Simulation summary

Formula & Symmetry & System & Theory & Remark & Bandgap (GGA-PBE) [eV] \\
\hline
hexagonal Al$_{3}$Zr$_{5}$B & P6$_{3}$/mcm, No. 193 & compare: mixture & PBE & - & 0.00 \\
cubic Pd$_{2}$TmSb & Fm$\bar{3}$m, No. 225 & compare: mixture & PBE & 4f levels left out & 0.00 \\
trigonal CoMgIO$_{6}$ & P312, No. 149 & compare: mixture & PBE & - & 1.03 \\
WNiP & P-62m & compare: mixture & PBE & - & 0.00 \\
orthorhombic AlAuLa & Imm2, No. 44 & compare: elements & PBE & - & 0.00 \\
epsilon-zirconium dihydride & - & compare: elements & PBE & - & 0.00 \\
NiTb2Sb4 & P-4m2, #115 & compare: elements & PBE & 4f levels left out & 0.00 \\